Computed values

amorphous In-Ga-Zn oxide (In:Ga:Zn = 1:4:1), O atom (bonded to 3 Ga; 2.27 Å from the defect) at interstitial H (charge +1; as a hydroxyl; nearest metals Ga at 2.4 Å, Ga at 2.4 Å, Ga at 2.8 Å, Zn at 3.0 Å and Ga at 3.1 Å)
functional: HSE06 on r2SCAN geometries
remark: such values missed their lab check; a learned potential made the glass
C_Q(¹⁷O): 5.18 MHz

gallium zinc oxide (amorphous, 2 Ga per 1 Zn), O atom (bonded to 2 Ga and 1 Zn at 1.83 to 2.11 Å), pristine structure from quench run 7
functional: HSE06 on r2SCAN geometries
remark: such values missed their lab check; a learned potential made the glass
C_Q(¹⁷O): -5.77 MHz

indium zinc oxide (amorphous, 5 In per 1 Zn), O atom (bonded to 3 In and 1 Zn; to 3 In without the defect; 3.60 Å from the defect) at an O vacancy (charge +2; the missing O was bonded to 3 In; nearest metals In at 1.9 Å, In at 2.1 Å, In at 3.0 Å, In at 3.6 Å and In at 3.7 Å)
functional: LAK on r2SCAN geometries
remark: such values missed their lab check; a learned potential made the glass; includes a lasting rearrangement of the glass
C_Q(¹⁷O): 5.27 MHz

amorphous phase of In-Ga-Zn-O with 10:1:1 cation stoichiometry, O atom (bonded to 3 In and 1 Zn; 3.26 Å from the defect) at an O vacancy with one H 2.6 Å away (charge -1; as H on metal; the missing O was bonded to 3 In; the metals nearest to the vacant site are In at 1.9 Å, In at 2.2 Å, In at 2.3 Å, In at 2.9 Å and Zn at 3.2 Å)
functional: HSE06 on r2SCAN geometries
remark: such values missed their lab check; a learned potential made the glass; it may ionize in a larger cell; metals trap two of the electrons, and in HSE06 such forms are almost never as stable as charge +1
C_Q(¹⁷O): -2.10 MHz